interstitial H near the interface of monoclinic HfO2(001) on amorphous SiO2, 6.3 Å into the amorphous SiO2 from interface 1, bonded to 1 O at charge +1, bonded to 1 Si at charge -1 by r²SCAN (remark: one site in one model; a metastable level in HSE06; the same calculation in HSE06 missed its lab check) => thermodynamic transition level ε(+1/0) referenced to the valence band maximum of monoclinic HfO2 3.70 eV